Computed values

We ran PBE on a neutral O vacancy (V_O) (3-fold site) in ZnAu2SiO4 [P-3m1] (32-atom cell) and found that its mean outward relaxation of the nearest neighbours around the defect is -0.004 Å and its largest atomic shift in the host crystal is 0.034 Å.
When a neutral Cd vacancy (V_Cd) (site 3 of 4) in Zn2Cd4SSe5 [P3m1] (36-atom cell) is calculated with r2SCAN, the mean outward relaxation of the nearest neighbours around the defect is -0.218 Å and the largest atomic shift in the host crystal is 0.252 Å.
We ran PBE on a neutral Al vacancy in Al2SbAs [P-4m2] (32-atom cell) and found that its mean outward relaxation of the nearest neighbours around the defect is -0.259 Å and its largest atomic shift in the host crystal is 0.478 Å.
We ran r²SCAN+D3(BJ) on a neutral S vacancy (next to 3 W) in TaWS2Se2 [P3m1] (24-atom cell) and found that its mean outward relaxation of the nearest neighbours around the defect is -0.036 Å and its largest atomic shift in the host crystal is 0.037 Å.
When a neutral As vacancy (V_As) in zinc-blende InAs (32-atom cell) is calculated with PBE, the mean outward relaxation of the nearest neighbours around the defect is -0.241 Å and the largest atomic shift in the host crystal is 0.241 Å.
When a neutral Al vacancy (V_Al) in AlScN2 [Pna21] (32-atom cell) is calculated with r2SCAN, the mean outward relaxation of the nearest neighbours around the defect is 0.172 Å and the largest atomic shift in the host crystal is 0.298 Å.
We ran r²SCAN+rVV10 on a neutral Se vacancy (V_Se) in MoSSe [P-6m2] (24-atom cell) and found that its mean outward relaxation of the nearest neighbours around the defect is -0.050 Å and its largest atomic shift in the host crystal is 0.061 Å.
We ran r2SCAN on a neutral Li vacancy (Vac_Li) in Suzuki-type VLi6Cl8 (30-atom cell) and found that its mean outward relaxation of the nearest neighbours around the defect is 0.064 Å and its largest atomic shift in the host crystal is 0.115 Å.
We ran PBE on a neutral P vacancy (V_P) (site 2 of 4) in Nb3TaP4 [Pmm2] (32-atom cell) and found that its mean outward relaxation of the nearest neighbours around the defect is 0.007 Å and its largest atomic shift in the host crystal is 0.058 Å.
We ran PBEsol on a neutral Zr-on-vanadium antisite defect (Zr_V) in ZrV [Pm-3m] (32-atom cell) and found that its mean outward relaxation of the nearest neighbours around the defect is 0.080 Å and its largest atomic shift in the host crystal is 0.080 Å.
When a neutral N vacancy (V_N) (next to 2 Ge and 2 Si) in Ge3Si3N8 [R-3m] (28-atom cell) is calculated with PBEsol, the mean outward relaxation of the nearest neighbours around the defect is -0.021 Å and the largest atomic shift in the host crystal is 0.182 Å.
We ran PBEsol on a neutral Ga vacancy (V_Ga) (site 2 of 3) in AlGaSb2 [P3m1] (36-atom cell) and found that its mean outward relaxation of the nearest neighbours around the defect is -0.362 Å and its largest atomic shift in the host crystal is 0.400 Å.
When a neutral Ni vacancy (next to 4 Ni and 8 Pd) in Pd2Ni3 [I4/mmm] (25-atom cell) is calculated with PBE, the mean outward relaxation of the nearest neighbours around the defect is -0.011 Å and the largest atomic shift in the host crystal is 0.042 Å.
When a neutral I-on-Br antisite defect (I_Br) in Cs2IBr [I4/mmm] (under -0.8% of biaxial strain in the (001) plane, 32-atom cell) is calculated with PBEsol, the mean outward relaxation of the nearest neighbours around the defect is 0.055 Å and the largest atomic shift in the host crystal is 0.055 Å.
When a neutral Al vacancy (V_Al) (site 2 of 3) in Al3InPAs3 [Pm] (32-atom cell) is calculated with PBEsol, the mean outward relaxation of the nearest neighbours around the defect is -0.356 Å and the largest atomic shift in the host crystal is 0.916 Å.
We ran PBEsol on a neutral As-on-Ga antisite defect (As_Ga) in Al2GaLa2As [Imm2] (30-atom cell) and found that its mean outward relaxation of the nearest neighbours around the defect is 0.055 Å and its largest atomic shift in the host crystal is 0.063 Å.
When a neutral Al vacancy in CsAlO2 [Fd-3m] (32-atom cell) is calculated with PBE, the mean outward relaxation of the nearest neighbours around the defect is 0.248 Å and the largest atomic shift in the host crystal is 0.815 Å.
We ran PBE on a neutral N vacancy (V_N) in cubic ZrN (32-atom cell) and found that its mean outward relaxation of the nearest neighbours around the defect is 0.044 Å and its largest atomic shift in the host crystal is 0.044 Å.
We ran PBE on a neutral Hg-on-Zn antisite defect (Hg_Zn) (site 1 of 3) in ZnHgS2 [Cm] (36-atom cell) and found that its mean outward relaxation of the nearest neighbours around the defect is 0.178 Å and its largest atomic shift in the host crystal is 0.201 Å.
When a neutral In-on-As antisite defect (In_As) (site 2 of 5) in AlGa2In2As5 [Cm] (30-atom cell) is calculated with PBEsol, the mean outward relaxation of the nearest neighbours around the defect is 0.103 Å and the largest atomic shift in the host crystal is 0.283 Å.
When a neutral S vacancy (V_S) in GeS2 [Ibam] (under -2.4% of biaxial strain in the (001) plane, 36-atom cell) is calculated with rVV10, the mean outward relaxation of the nearest neighbours around the defect is -0.112 Å and the largest atomic shift in the host crystal is 0.377 Å.
When a neutral S-on-Sn antisite defect (S_Sn) in SnSSe [P21/m] (24-atom cell) is calculated with PBE+D3(BJ), the mean outward relaxation of the nearest neighbours around the defect is -0.100 Å and the largest atomic shift in the host crystal is 0.181 Å.
We ran PBEsol on a neutral As-on-Al antisite defect (As_Al) in AlIn2PAs2 [Cm] (30-atom cell) and found that its mean outward relaxation of the nearest neighbours around the defect is 0.109 Å and its largest atomic shift in the host crystal is 0.254 Å.
We ran PBE on a neutral Cu-on-Pt antisite defect (Cu_Pt) in Cu6PtCo [P4/mmm] (32-atom cell) and found that its mean outward relaxation of the nearest neighbours around the defect is -0.034 Å and its largest atomic shift in the host crystal is 0.039 Å.
When a neutral Al vacancy (V_Al) in AlInPSb [R3m] (28-atom cell) is calculated with r2SCAN, the mean outward relaxation of the nearest neighbours around the defect is -0.311 Å and the largest atomic shift in the host crystal is 0.375 Å.
We ran r2SCAN on a neutral N-on-C antisite defect (N_C) (next to 2 Nb and 4 Ti) in NbTi2CN2 [Amm2] (24-atom cell) and found that its mean outward relaxation of the nearest neighbours around the defect is 0.042 Å and its largest atomic shift in the host crystal is 0.065 Å.
We ran PBEsol on a neutral Sn vacancy in SnSi2Ge3 [Cm] (30-atom cell) and found that its mean outward relaxation of the nearest neighbours around the defect is -0.394 Å and its largest atomic shift in the host crystal is 0.622 Å.
When a neutral C vacancy (next to 4 C) in Si3C5 [P-43m] (32-atom cell) is calculated with PBEsol, the mean outward relaxation of the nearest neighbours around the defect is 0.444 Å and the largest atomic shift in the host crystal is 0.444 Å.
We ran r2SCAN on a neutral Si vacancy (V_Si) in α-SrSi2 (24-atom cell) and found that its mean outward relaxation of the nearest neighbours around the defect is -0.007 Å and its largest atomic shift in the host crystal is 0.444 Å.
We ran PBE on a neutral Cl vacancy (V_Cl) in Bi2LuO4Cl [P4/mmm] (32-atom cell) and found that its mean outward relaxation of the nearest neighbours around the defect is 0.004 Å and its largest atomic shift in the host crystal is 0.020 Å.
When a neutral Sb-on-La antisite in Ba2LaSbO6 [R-3] (40-atom cell) is calculated with PBEsol, the mean outward relaxation of the nearest neighbours around the defect is -0.075 Å and the largest atomic shift in the host crystal is 0.134 Å.
We ran PBE on a neutral As vacancy (next to 1 Al and 3 Ga) in Ga4AlAs5 [I-4] (30-atom cell) and found that its mean outward relaxation of the nearest neighbours around the defect is -0.223 Å and its largest atomic shift in the host crystal is 0.540 Å.